Simulation summary

With AM05, we obtain for Sr2Sn2SeS3 (Cm) (remark: doubtful: it includes the strain energy of another functional's geometry) an energy of mixing from SrSnS2 and SrSnSe2 in the Cm structure of -5.001 meV/atom.

With r2SCAN-L, we obtain for Sn2Sr2Se3S (Cm) (remark: doubtful: it includes the strain energy of another functional's geometry) an energy of mixing from SrSnS2 and SrSnSe2 in the Cm structure of -1.735 meV/atom.